compound  case  theory  remark  result
amorphous oxide with a metal composition of In:Ga:Zn = 2:3:1  O atom (neighbours Ga at 1.86 Å (which has 5 O), Ga at 1.91 Å (5 O), Zn at 2.03 Å (4 O); 2.8 Å from the defect) at an O vacancy holding one H (charge +1; as H on metal; the missing O was bonded to 1 In, 1 Ga and 1 Zn; nearest metals In at 1.7 Å, Zn at 2.1 Å, Ga at 2.4 Å, In at 3.2 Å and In at 3.4 Å)  HSE06 on r2SCAN geometries  such values missed their lab check; a learned potential made the glass; includes a lasting rearrangement of the glass  C_Q (e²qQ/h) of ¹⁷O 6.86 MHz; EFG tensor asymmetry 0.35
amorphous ternary oxide containing indium and gallium in a mole ratio of 1 to 1  O atom (neighbours Ga at 1.90 Å (which has 4 O), Ga at 1.93 Å (4 O), Ga at 1.98 Å (5 O); 2.38 Å from the defect) at an O vacancy (charge 0; the missing O was bonded to 3 Ga; nearest metals Ga at 1.5 Å, Ga at 1.6 Å, Ga at 2.4 Å, In at 3.4 Å and Ga at 3.4 Å)  HSE06 on r2SCAN geometries  such values missed their lab check; a learned potential made the glass  C_Q (e²qQ/h) of ¹⁷O 4.95 MHz; EFG tensor asymmetry 0.44
amorphous ternary oxide containing indium and gallium in a mole ratio of 1 to 5  O atom (bonded to 3 Ga; 2.26 Å from the defect) at an O vacancy (charge +2; the missing O was bonded to 1 In and 2 Ga; nearest metals In at 1.9 Å, Ga at 2.0 Å, Ga at 2.6 Å, Ga at 2.7 Å and In at 3.3 Å)  r2SCAN  such values missed their lab check; a learned potential made the glass; includes a lasting rearrangement of the glass  C_Q (e²qQ/h) of ¹⁷O 6.24 MHz; EFG tensor asymmetry 0.29
amorphous oxide with a metal composition of In:Ga:Zn = 1:2:1  O atom (bonded to 2 Ga and 1 Zn; to 2 Ga and 2 Zn without the defect; 2.82 Å from the defect) at an O vacancy (charge +2; the missing O was bonded to 2 Ga and 1 Zn; nearest metals Ga at 2.5 Å, Zn at 2.7 Å, Ga at 2.7 Å, Ga at 2.9 Å and Ga at 3.1 Å)  HSE06 on r2SCAN geometries  such values missed their lab check; a learned potential made the glass  C_Q (e²qQ/h) of ¹⁷O 2.13 MHz
amorphous InGaZnO<sub>4</sub>  O atom (bonded to 2 In and 2 Ga; 2.86 Å from the defect) (the lower in coupling of 2 such) at an O vacancy with one H 3.5 Å away (charge -1; as H on metal; the missing O was bonded to 3 In and 1 Zn; the metals nearest to the vacant site are Zn at 1.5 Å, Zn at 1.7 Å, Zn at 1.8 Å, Zn at 2.4 Å and Zn at 3.2 Å)  HSE06 on r2SCAN geometries  such values missed their lab check; a learned potential made the glass; metals trap two of the electrons, and in HSE06 such forms are almost never as stable as charge +1; includes a lasting rearrangement of the glass  C_Q (e²qQ/h) of ¹⁷O -3.21 MHz
amorphous In-Zn oxide (In:Zn = 1:1)  O atom (bonded to 2 In and 1 Zn; 1.82 Å from the defect) at interstitial H (charge -1; as a hydroxyl; nearest metals Zn at 2.5 Å, Zn at 2.6 Å, Zn at 2.7 Å, In at 2.9 Å and Zn at 3.2 Å)  HSE06 on r2SCAN geometries  such values missed their lab check; a learned potential made the glass; it may ionize in a larger cell; metals trap two of the electrons, and in HSE06 such forms are almost never as stable as charge +1  C_Q (e²qQ/h) of ¹⁷O 3.45 MHz
amorphous oxide with a metal composition of In:Ga:Zn = 3:2:1  O atom (bonded to 1 In and 2 Ga; 2.75 Å from the defect) at an O vacancy holding one H (charge -1; as H on metal; the missing O was bonded to 2 In and 2 Ga; nearest metals Ga at 1.7 Å, Ga at 1.9 Å, In at 2.9 Å, In at 3.4 Å and In at 3.4 Å)  HSE06 on r2SCAN geometries  such values missed their lab check; a learned potential made the glass; it may ionize in a larger cell; metals trap two of the electrons, and in HSE06 such forms are almost never as stable as charge +1; includes a lasting rearrangement of the glass  C_Q (e²qQ/h) of ¹⁷O 4.70 MHz
amorphous In-Ga-Zn oxide (In:Ga:Zn = 3:1:2)  O atom (bonded to 2 In and 1 Ga; 2.70 Å from the defect) at an O vacancy holding two H (charge +2; as one H on metal and a hydroxyl; the missing O was bonded to 1 In and 2 Zn; nearest metals Zn at 1.9 Å, Zn at 2.0 Å, In at 2.1 Å, In at 3.3 Å and Ga at 3.4 Å)  LAK on r2SCAN geometries  such values missed their lab check; a learned potential made the glass  C_Q (e²qQ/h) of ¹⁷O 5.24 MHz